* Ba<sub>2</sub>Ge (Fm-3m, #225), temperature: 300: DFT-r2SCAN c-axis lattice thermal conductivity at 300 K from the Boltzmann transport equation with r2SCAN 2.24 W/(m K)
* Pt<sub>4</sub>PdS<sub>5</sub> (Cccm, #66), temperature: 300: DFT-r2SCAN c-axis lattice thermal conductivity at 300 K from the Boltzmann transport equation with r2SCAN 44.74 W/(m K)
* AgCu2TaTe4 (P-42m), temperature: 300: DFT-r2SCAN c-axis lattice thermal conductivity at 300 K from the Boltzmann transport equation with r2SCAN 2.48 W/(m K)
* Sn<sub>2</sub>ZrO<sub>6</sub> (C2/m, #12), temperature: 300: DFT-r2SCAN c-axis lattice thermal conductivity at 300 K from the Boltzmann transport equation with r2SCAN 12.50 W/(m K)
* Pt<sub>4</sub>BeS<sub>5</sub> (I-4m2, #119), temperature: 300: DFT-r2SCAN c-axis lattice thermal conductivity at 300 K from the Boltzmann transport equation with r2SCAN 24.19 W/(m K)
* Y<sub>2</sub>S<sub>3</sub> (yttrium sesquisulfide) (P-4m2, #115), temperature: 300: DFT-r2SCAN c-axis lattice thermal conductivity at 300 K from the Boltzmann transport equation with r2SCAN 5.88 W/(m K)
* GaSiSe (R-3m), temperature: 300: r²SCAN+rVV10 c-axis lattice thermal conductivity at 300 K from the Boltzmann transport equation with r2SCAN 2.06 W/(m K)
* ZnGeN2 (Pmc21), temperature: 300: DFT-r2SCAN c-axis lattice thermal conductivity at 300 K from the Boltzmann transport equation with r2SCAN 73.14 W/(m K)
* GeSiO<sub>4</sub> (Cmmm, #65), temperature: 300, grain: 20: DFT-r2SCAN c-axis lattice thermal conductivity at 300 K from the Boltzmann transport equation with r2SCAN 68.59 W/(m K)
* zinc-blende gallium antimonide, temperature: 300: r²SCAN+rVV10 c-axis lattice thermal conductivity at 300 K from the Boltzmann transport equation with r2SCAN 37.53 W/(m K); vs expt.: thermal conductivity = 0.35 W/(cm K), or 35 W/(m K) (zincblende, 300 K)
* In<sub>2</sub>MgSe<sub>2</sub>I<sub>2</sub> (R-3m, #166), temperature: 300: r²SCAN+rVV10 c-axis lattice thermal conductivity at 300 K from the Boltzmann transport equation with r2SCAN 0.59 W/(m K)
* 4H-zinc(II) sulfide (P6<sub>3</sub>mc, #186), temperature: 300: DFT-r2SCAN c-axis lattice thermal conductivity at 300 K from the Boltzmann transport equation with r2SCAN 30.08 W/(m K); vs expt.: ZnS (cubic, F-43m): thermal conductivity = 27 W/(m K) (single crystal, undoped)